brucite-type Cd(OH)2 by r²SCAN -> total magnetic moment per atom 0.00 Bohr magnetons per atom